{"compound": "Ra2Cu2VF12", "space_group": "P-1", "method": "derived from the RPA on the spins' coupling (on r2SCAN+U's orbitals)", "remark": "too small to rank the orders", "RPA energy of the ferromagnetic state relative to the most stable antiparallel order [meV per magnetic atom]": 3}
{"compound": "Na2ReBr6", "space_group": "No. 14", "method": "derived from the RPA on the spins' coupling (on r2SCAN+U's orbitals)", "RPA energy of the ferromagnetic state relative to the most stable antiparallel order [meV per magnetic atom]": 7}
{"compound": "FeGeO3 clinopyroxene", "space_group": "No. 15", "method": "derived from the RPA on the spins' coupling (on r2SCAN+U's orbitals)", "remark": "too small to rank the orders", "RPA energy of the ferromagnetic state relative to the most stable antiparallel order [meV per magnetic atom]": 2}
{"compound": "LiVF3", "space_group": "No. 161", "method": "derived from the RPA on the spins' coupling (on r2SCAN+U's orbitals)", "remark": "too small to rank the orders", "RPA energy of the ferromagnetic state relative to the most stable antiparallel order [meV per magnetic atom]": 0.4}
{"compound": "NiTiTeO6", "space_group": "No. 102", "method": "derived from the RPA on the spins' coupling (on r2SCAN+U's orbitals)", "remark": "too small to rank the orders", "RPA energy of the ferromagnetic state relative to the most stable antiparallel order [meV per magnetic atom]": 4}
{"compound": "MnCr2O8", "space_group": "No. 147", "method": "derived from the RPA on the spins' coupling (on r2SCAN+U's orbitals)", "remark": "too small to rank the orders", "RPA energy of the ferromagnetic state relative to the most stable antiparallel order [meV per magnetic atom]": 0.3}
{"compound": "MgFeO(BO3)", "space_group": "No. 62", "method": "derived from the RPA on the spins' coupling (on r2SCAN+U's orbitals)", "RPA energy of the ferromagnetic state relative to the most stable antiparallel order [meV per magnetic atom]": 26}
{"compound": "PbSb2O6-type MnSb2O6", "method": "derived from the RPA on the spins' coupling (on r2SCAN+U's orbitals)", "remark": "too small to rank the orders", "RPA energy of the ferromagnetic state relative to the most stable antiparallel order [meV per magnetic atom]": 2}
{"compound": "CaMnSi2O6", "space_group": "C2/c", "method": "derived from the RPA on the spins' coupling (on r2SCAN+U's orbitals)", "RPA energy of the ferromagnetic state relative to the most stable antiparallel order [meV per magnetic atom]": 9.8}
{"compound": "VO", "space_group": "No. 59", "method": "derived from the RPA on the spins' coupling (on r2SCAN+U's orbitals)", "RPA energy of the ferromagnetic state relative to the most stable antiparallel order [meV per magnetic atom]": 376}
{"compound": "VOF2", "space_group": "No. 9", "method": "derived from the RPA on the spins' coupling (on r2SCAN+U's orbitals)", "RPA energy of the ferromagnetic state relative to the most stable antiparallel order [meV per magnetic atom]": 6.7}
{"compound": "CrF5", "space_group": "No. 57", "method": "derived from the RPA on the spins' coupling (on r2SCAN+U's orbitals)", "remark": "too small to rank the orders", "RPA energy of the ferromagnetic state relative to the most stable antiparallel order [meV per magnetic atom]": 3.1}
{"compound": "MnNbOF5·4H2O", "space_group": "P21", "method": "derived from the RPA on the spins' coupling (on r2SCAN+U's orbitals)", "remark": "too small to rank the orders", "RPA energy of the ferromagnetic state relative to the most stable antiparallel order [meV per magnetic atom]": 0.5}
{"compound": "NiH6C4O6", "space_group": "No. 14", "method": "derived from the RPA on the spins' coupling (on r2SCAN+U's orbitals)", "RPA energy of the ferromagnetic state relative to the most stable antiparallel order [meV per magnetic atom]": 7.9}
{"compound": "CaMoF6", "space_group": "R-3", "method": "derived from the RPA on the spins' coupling (on r2SCAN+U's orbitals)", "remark": "too small to rank the orders", "RPA energy of the ferromagnetic state relative to the most stable antiparallel order [meV per magnetic atom]": 0.0}
{"compound": "Li4Fe3GaO8", "space_group": "No. 166", "method": "derived from the RPA on the spins' coupling (on r2SCAN+U's orbitals)", "remark": "too small to rank the orders", "RPA energy of the ferromagnetic state relative to the most stable antiparallel order [meV per magnetic atom]": 1.6}
{"compound": "AgCrS2", "space_group": "No. 160", "method": "derived from the RPA on the spins' coupling (on r2SCAN+U's orbitals)", "remark": "too small to rank the orders", "RPA energy of the ferromagnetic state relative to the most stable antiparallel order [meV per magnetic atom]": -1.1}
{"compound": "ilmenite-type MgMnO3", "method": "derived from the RPA on the spins' coupling (on r2SCAN+U's orbitals)", "RPA energy of the ferromagnetic state relative to the most stable antiparallel order [meV per magnetic atom]": 5}
{"compound": "MnP4O11", "space_group": "No. 2", "method": "derived from the RPA on the spins' coupling (on r2SCAN+U's orbitals)", "remark": "too small to rank the orders", "RPA energy of the ferromagnetic state relative to the most stable antiparallel order [meV per magnetic atom]": 0.0}
{"compound": "Mn(BF4)2", "space_group": "Pnma", "method": "derived from the RPA on the spins' coupling (on r2SCAN+U's orbitals)", "remark": "too small to rank the orders", "RPA energy of the ferromagnetic state relative to the most stable antiparallel order [meV per magnetic atom]": 0.1}
{"compound": "Y2MnFeO6", "space_group": "No. 14", "method": "derived from the RPA on the spins' coupling (on r2SCAN+U's orbitals)", "RPA energy of the ferromagnetic state relative to the most stable antiparallel order [meV per magnetic atom]": 69}
{"compound": "BaEr2NiO5", "space_group": "No. 71", "method": "derived from the RPA on the spins' coupling (on r2SCAN+U's orbitals)", "RPA energy of the ferromagnetic state relative to the most stable antiparallel order [meV per magnetic atom]": 59}
{"compound": "SrV4O9", "space_group": "P4/n", "method": "derived from the RPA on the spins' coupling (on r2SCAN+U's orbitals)", "RPA energy of the ferromagnetic state relative to the most stable antiparallel order [meV per magnetic atom]": 8}
{"compound": "Co2Mn3O8", "space_group": "No. 31", "method": "derived from the RPA on the spins' coupling (on r2SCAN+U's orbitals)", "RPA energy of the ferromagnetic state relative to the most stable antiparallel order [meV per magnetic atom]": 67}
{"compound": "MgMnTe2", "space_group": "No. 122", "method": "derived from the RPA on the spins' coupling (on r2SCAN+U's orbitals)", "RPA energy of the ferromagnetic state relative to the most stable antiparallel order [meV per magnetic atom]": 25}
{"compound": "KNiPO4", "space_group": "No. 33", "method": "derived from the RPA on the spins' coupling (on r2SCAN+U's orbitals)", "remark": "too small to rank the orders", "RPA energy of the ferromagnetic state relative to the most stable antiparallel order [meV per magnetic atom]": 4.5}
{"compound": "MnTi3V2(PO4)6", "space_group": "No. 146", "method": "derived from the RPA on the spins' coupling (on r2SCAN+U's orbitals)", "RPA energy of the ferromagnetic state relative to the most stable antiparallel order [meV per magnetic atom]": 11}
{"compound": "V2O3", "space_group": "No. 73", "method": "derived from the RPA on the spins' coupling (on r2SCAN+U's orbitals)", "RPA energy of the ferromagnetic state relative to the most stable antiparallel order [meV per magnetic atom]": 11}
{"compound": "Li4Cr2Si3O10", "space_group": "No. 15", "method": "derived from the RPA on the spins' coupling (on r2SCAN+U's orbitals)", "RPA energy of the ferromagnetic state relative to the most stable antiparallel order [meV per magnetic atom]": 13}
{"compound": "ZnCrO(AsO4)", "space_group": "No. 15", "method": "derived from the RPA on the spins' coupling (on r2SCAN+U's orbitals)", "RPA energy of the ferromagnetic state relative to the most stable antiparallel order [meV per magnetic atom]": 17}
{"compound": "La2Co2O3Se2", "space_group": "I4/mmm", "method": "derived from the RPA on the spins' coupling (on r2SCAN+U's orbitals)", "RPA energy of the ferromagnetic state relative to the most stable antiparallel order [meV per magnetic atom]": 22}
{"compound": "AgGeF6", "space_group": "P-1", "method": "derived from the RPA on the spins' coupling (on r2SCAN+U's orbitals)", "remark": "too small to rank the orders", "RPA energy of the ferromagnetic state relative to the most stable antiparallel order [meV per magnetic atom]": 0.0}